PBEsol ΔSCF on r²SCAN+rVV10 geometries run on hydroxylated wurtzite ZnO(0001), with 5.6 bridging OH per nm², surface Zn atom (bonded to 3 O, and to C of the adsorbate; 1.0 Å below the adsorbate-free surface's top heavy atom) beside reacted InMe3 (split into C2H6In (on O) and CH3 (on Zn)), coverage 0.92 per nm² (remark: its lab check passed, but had no case like this; the slab has an unscreened polarization field; the slab's own field lowers the top's lines by roughly 0.2 eV against the substrate's; its calibration, in a metal, may not carry over; other products may be lower) finished: zinc 2p3/2 ionisation energy referred to the adsorbate-free surface's vacuum level after calibration against a single measured line = 1024.02 eV
PBEsol ΔSCF on r²SCAN+rVV10 geometries run on amorphous InGaZnO₄ with 6.9 OH groups/nm², surface Zn atom (bonded to 4 O; 2.6 Å below the adsorbate-free surface's top heavy atom) beside the adsorbed product of the step O-H* + O-Mg(C5H5)* → (O)2Mg* + CpH (earlier: MgCp2 binds at O-H and loses Cp as CpH), 0.86 nm⁻² coverage (remark: its lab check passed, but had no case like this; one small patch, and a learned potential made the glass; the surface is metastable, as it has a lower form; its calibration, in a metal, may not carry over; the product may have lower forms) finished: zinc 2p3/2 ionisation energy referred to the adsorbate-free surface's vacuum level after calibration against a single measured line = 1026.24 eV
r²SCAN ΔSCF on r²SCAN+rVV10 geometries run on pristine Ir(111), Zn atom (in CH3Zn; bonded to C, and to 3 Ir of the surface) of reacted ZnMe2 (split into CH3Zn (on Ir) and CH3 (on Ir)), 0.98 nm⁻² coverage (remark: its lab check passed, but had no case like this; its calibration, in a metal, may not carry over; other products may be lower) finished: BE(Zn 2p3/2) relative to the Fermi edge with single-line experimental calibration = 1020.74 eV
HSE06 ΔSCF on r²SCAN+rVV10 geometries run on β-Si3N4(0001) with 6.0 NH2 and 6.0 NH per nm², Zn atom (in C2H5Zn; bonded to C, and to 2 N of the surface) of the adsorbed product of the step N-H* + ZnEt2 → N-ZnEt* + C2H6, coverage 0.67 per nm² (remark: its lab check passed, but had no case like this; its calibration, in a metal, may not carry over; the product may have lower forms) finished: zinc 2p3/2 ionisation energy referred to the adsorbate-free surface's vacuum level after calibration against a single measured line = 1025.37 eV
PBEsol ΔSCF on r²SCAN+rVV10 geometries run on H-terminated Si₀.₅Ge₀.₅(100)-(2×1) (one H per dimer atom), Zn atom (in C2H5Zn; bonded to C, and to Ge of the surface) of reacted ZnEt2 (split into C2H5Zn (on Ge) and C2H5 (on Si)), 0.82 nm⁻² coverage (remark: its lab check passed, but had no case like this; one random arrangement of the alloy; its calibration, in a metal, may not carry over; other products may be lower) finished: zinc 2p3/2 ionisation energy referred to the adsorbate-free surface's vacuum level after calibration against a single measured line = 1027.09 eV
HSE06 ΔSCF on r²SCAN+rVV10 geometries run on (1̄11)-oriented monoclinic HfO₂ after surface hydroxylation (2.3 × 10¹⁴ terminal and 2.3 × 10¹⁴ bridging OH groups/cm²), Zn atom (bonded to 2 C, and to 2 O of the surface) of intact adsorbed ZnEt2, 0.76 nm⁻² coverage (remark: its lab check passed, but had no case like this; its calibration, in a metal, may not carry over) finished: zinc 2p3/2 ionisation energy referred to the adsorbate-free surface's vacuum level after calibration against a single measured line = 1026.19 eV
r²SCAN ΔSCF on r²SCAN+rVV10 geometries run on bare zinc-blende ZnS(110), surface Zn atom (bonded to 4 S; 2.0 Å below the surface's top heavy atom; one of 6 alike) (remark: its lab check passed, but had no case like this; its calibration, in a metal, may not carry over) finished: Zn 2p3/2 core ionization energy (vacuum-level reference, calibrated using one measured peak) = 1027.29 eV